LuTaN2 [P63/mmc]; SCAN+rVV10; electronic DOS in a window of about ±0.2 eV centered on the Fermi energy 0.014 states/eV per atom
monoclinic AgRu5Nb4 [C2/m, #12]; LDA (VWN); electronic DOS in a window of about ±0.2 eV centered on the Fermi energy 0.621 states/eV per atom
rock-salt mercuric telluride, 1 GPa; WC; electronic DOS in a window of about ±0.2 eV centered on the Fermi energy 0.549 states/eV per atom; Fermi velocity averaged over the Fermi surface 8.671 10⁵ m/s
cubic IrCa8 [Fm-3m, #225]; TPSS (remark: doubtful); electronic DOS in a window of about ±0.2 eV centered on the Fermi energy 0.733 states/eV per atom
tetragonal Tl4Se5Te [I4/m, #87], 2 GPa; DFT-PBEsol; electronic DOS in a window of about ±0.2 eV centered on the Fermi energy 0.526 states/eV per atom
cubic SnHf3 [Pm-3n, #223]; DFT (LDA); electronic DOS in a window of about ±0.2 eV centered on the Fermi energy 1.177 states/eV per atom
tetragonal NbSbTe [P4/nmm, #129]; PBEsol+SOC; electronic DOS in a window of about ±0.2 eV centered on the Fermi energy 1.056 states/eV per atom
B2 TaRu [Pm-3m]; AM05; electronic DOS in a window of about ±0.2 eV centered on the Fermi energy 1.562 states/eV per atom; Fermi velocity averaged over the Fermi surface 3.279 10⁵ m/s
rhombohedral Pd6Ba2GeAs [R-3m, #166]; MS-B86bl; electronic DOS in a window of about ±0.2 eV centered on the Fermi energy 0.420 states/eV per atom
PdPt2NiGe2 [P3m1], at 3 GPa; hybrid DFT (HSE06); electronic DOS in a window of about ±0.2 eV centered on the Fermi energy 0.254 states/eV per atom
orthorhombic Ce2N2Cl5 [Cmmm, #65], 2 GPa; optB88-vdW (remark: doubtful: the run may have ended in a false, metastable or unconverged electronic or spin state); electronic DOS in a window of about ±0.2 eV centered on the Fermi energy 1.815 states/eV per atom
monoclinic SnHgAs2 [Cm, #8]; DFT-PBEsol (remark: doubtful: it relaxed to a cell whose proportions differ from the given one's by over 8%); electronic DOS in a window of about ±0.2 eV centered on the Fermi energy 0.224 states/eV per atom; Fermi velocity averaged over the Fermi surface 4.495 10⁵ m/s